K2Au2SnS4 (P-1, no. 2) | vdW-DF-cx | computed band gap: 1.60 eV [experiment: band gap = 2.75 eV (triclinic)]